## Zn2Ni3O8 (P63mc)
r2SCAN+U shifted to the HSE06 gap results
computed E_onset − E_g: 0.27 eV
threshold energy for direct absorption of 10 per micrometer: 2.29 eV
linear absorption coefficient (direct transitions, 589 nm): 1.1 per μm
ideal solar cell efficiency η (thickness L = 0.5 μm, direct absorption): 17.8 %

## Li2PaMoO6 (P-1)
r2SCAN shifted to the HSE06 gap results
computed E_onset − E_g: 0.03 eV
threshold energy for direct absorption of 10 per micrometer: 1.73 eV
linear absorption coefficient (direct transitions, 589 nm): 13 per μm
ideal solar cell efficiency η (thickness L = 0.5 μm, direct absorption): 26.1 %

## CsRbTeSe (P3m1)
r2SCAN+rVV10 shifted to the HSE06 gap results
computed E_onset − E_g: 1.90 eV
threshold energy for direct absorption of 10 per micrometer: 3.71 eV
linear absorption coefficient (direct transitions, 589 nm): 0.66 per μm
ideal solar cell efficiency η (thickness L = 0.5 μm, direct absorption): 7.6 %

## Ba2Mg2CuP3 (P63/mmc)
r2SCAN shifted to the HSE06 gap results
computed E_onset − E_g: 0.76 eV
threshold energy for direct absorption of 10 per micrometer: 2.16 eV
linear absorption coefficient (direct transitions, 589 nm): 8.6 per μm
ideal solar cell efficiency η (thickness L = 0.5 μm, direct absorption): 13.2 %

## Tl2PbRh2O6 (C2/m)
r2SCAN shifted to the HSE06 gap results
computed E_onset − E_g: 0.18 eV
threshold energy for direct absorption of 10 per micrometer: 2.16 eV
linear absorption coefficient (direct transitions, 589 nm): 3.1 per μm
ideal solar cell efficiency η (thickness L = 0.5 μm, direct absorption): 22.2 %

## Na2CeYTe4 (P2/m)
r2SCAN+rVV10 shifted to the HSE06 gap results
computed E_onset − E_g: 1.05 eV
threshold energy for direct absorption of 10 per micrometer: 3.53 eV
linear absorption coefficient (direct transitions, 589 nm): 0.57 per μm
ideal solar cell efficiency η (thickness L = 0.5 μm, direct absorption): 8.8 %

## Cs2RbUBr8 (P2/m)
r2SCAN+rVV10 shifted to the HSE06 gap results
computed E_onset − E_g: 0.14 eV
threshold energy for direct absorption of 10 per micrometer: 1.72 eV
ideal solar cell efficiency η (thickness L = 0.5 μm, direct absorption): 24.8 %

## Rb2AmP4O12 (I-4)
r2SCAN shifted to the HSE06 gap results
computed E_onset − E_g: 1.49 eV
threshold energy for direct absorption of 10 per micrometer: 3.71 eV
linear absorption coefficient (direct transitions, 589 nm): 0.024 per μm
ideal solar cell efficiency η (thickness L = 0.5 μm, direct absorption): 3.7 %

## KHg(HF2)F4 (P-1)
r2SCAN shifted to the HSE06 gap results
computed E_onset − E_g: 0.47 eV
threshold energy for direct absorption of 10 per micrometer: 4.64 eV
linear absorption coefficient (direct transitions, 589 nm): 0.00 per μm
ideal solar cell efficiency η (thickness L = 0.5 μm, direct absorption): 4.1 %

## RbCoTiSe3 (P21/m)
r2SCAN shifted to the HSE06 gap results
computed E_onset − E_g: 0.10 eV
threshold energy for direct absorption of 10 per micrometer: 1.25 eV
linear absorption coefficient (direct transitions, 589 nm): 28 per μm
ideal solar cell efficiency η (thickness L = 0.5 μm, direct absorption): 26.0 %

## ordered Ba0.5Sr1.5Si (Pmc21)
r2SCAN shifted to the HSE06 gap results
computed E_onset − E_g: 0.03 eV
threshold energy for direct absorption of 10 per micrometer: 1.49 eV
linear absorption coefficient (direct transitions, 589 nm): 51 per μm
ideal solar cell efficiency η (thickness L = 0.5 μm, direct absorption): 15.7 %

## Fe2VO4 (C2/m)
r2SCAN+U shifted to the HSE06 gap results
computed E_onset − E_g: 0.89 eV
threshold energy for direct absorption of 10 per micrometer: 2.48 eV
linear absorption coefficient (direct transitions, 589 nm): 0.00 per μm
ideal solar cell efficiency η (thickness L = 0.5 μm, direct absorption): 8.6 %

## ordered WSe0.5S1.5 (P-6m2)
r2SCAN shifted to the HSE06 gap + SOC results
computed E_onset − E_g: 0.67 eV
threshold energy for direct absorption of 10 per micrometer: 2.32 eV
linear absorption coefficient (direct transitions, 589 nm): 5.5 per μm
ideal solar cell efficiency η (thickness L = 0.5 μm, direct absorption): 15.7 %

## C24H22N4O6 (P-1)
r2SCAN+rVV10 shifted to the HSE06 gap results
computed E_onset − E_g: 0.10 eV
threshold energy for direct absorption of 10 per micrometer: 3.18 eV
linear absorption coefficient (direct transitions, 589 nm): 0.00 per μm
ideal solar cell efficiency η (thickness L = 0.5 μm, direct absorption): 6.2 %

## Gd6TcO12 (R-3)
r2SCAN shifted to the HSE06 gap results
computed E_onset − E_g: 0.08 eV
threshold energy for direct absorption of 10 per micrometer: 3.09 eV
linear absorption coefficient (direct transitions, 589 nm): 0.00 per μm
ideal solar cell efficiency η (thickness L = 0.5 μm, direct absorption): 14.8 %

## silver bismuth telluride (Pnma)
r2SCAN shifted to the HSE06 gap + SOC results
computed E_onset − E_g: 0.21 eV
threshold energy for direct absorption of 10 per micrometer: 1.05 eV
linear absorption coefficient (direct transitions, 589 nm): 64 per μm
ideal solar cell efficiency η (thickness L = 0.5 μm, direct absorption): 14.8 %